CaHfRh4Si4 in P4/mmm was studied in r2SCAN, where its field gradient Vzz (Ca) equals -1.91 ×10²¹ V/m², its field gradient's asymmetry (Ca) equals 0.00, its quadrupole coupling size (Ca) equals 1.89 MHz, its highest NQR line (Ca) equals 0.404 MHz, its field gradient Vzz (Hf) equals -6.52 ×10²¹ V/m² and its field gradient's asymmetry (Hf) equals 0.00.
Within r2SCAN, Dy2N4Np in Pbam, #55 is found to have a hole mass (along a) of 4.5 m_e and a hole mass (along b) of 4.5 m_e.
Within HSE06, Mn2O6Sr3 in I4/mmm, #139 is found to have a theoretical least direct gap of 2.62 eV.
Within HSE06, AgSbSe in Pnma is found to have a theoretical band gap of 0.61 eV.
YbMgSn in P-62m was studied in r2SCAN, where its electrons per atom (filled shells, Sn 5p) equals 3.6 and its band centre from the Fermi level (filled shells, Sn 5p) equals -2.52 eV.
Within r2SCAN, RhSb2Sc in P-3m1, #164 is found to have a field gradient Vzz (Sb) of 6.97 ×10²¹ V/m², a field gradient's asymmetry (Sb) of 0.00, a quadrupole coupling size (Sb) of 91.5 MHz and a highest NQR line (Sb) of 27.5 MHz.
C30H30N4O8 in P-1 was studied in r2SCAN+rVV10, where its theoretical band gap equals 1.70 eV.
Within r2SCAN, Ga2La2Ni4Y in C2/m, #12 is found to have a nearest neighbours (Ni–Ga) of 2.40 Å, a nearest neighbours (Y–Ni) of 2.80 Å and a nearest neighbours (La–Ni) of 2.82 Å.
HgMgP4Si2 in I-4, #82 was studied in r2SCAN + spin-orbit coupling, where its valence split off energy equals 0.11 eV, its valence spin splitting equals 0.00 meV and its conduction spin splitting equals 2 meV.
Within r2SCAN+rVV10, Ba2GePt in R3m, #160 is found to have an electrons per atom (filled shells, Ba 5p) of 6.0, a band centre from the Fermi level (filled shells, Ba 5p) of -13.98 eV, an electrons per atom (filled shells, Pt 5d) of 9.2, a band centre from the Fermi level (filled shells, Pt 5d) of -3.15 eV, an electrons per atom (filled shells, Ge 4s) of 1.7 and a band centre from the Fermi level (filled shells, Ge 4s) of -8.25 eV.
Within r2SCAN+rVV10, C26H38N2 in P-1, #2 is found to have an electron mass (at 14° from a) of 1.9 m_e and an electron mass (at 15° from [110]) of 3.0 m_e.
AgCa2Ga5 in Cmcm, #63 was studied in r2SCAN, where its mean Bader charge (Ca) equals 1.38 e, its mean Bader charge (Ag) equals -0.93 e and its mean Bader charge (Ga) equals -0.37 e.
PdPtSe2 in P-4m2, #115 was studied in r2SCAN, where its formation energy equals -0.37 eV/atom.
Ag8Se in I4/mmm, #139 was studied in r2SCAN, where its states at the Fermi level equals 0.22 per eV per atom.
Within r2SCAN, Mo2W in P-1, #2 is found to have a formation energy of 0.00 eV/atom.
Nb2Ta3W in Imma, #74 was studied in r2SCAN, where its interband ε2 (3 eV) equals 18 and its interband ε2 (5 eV) equals 22.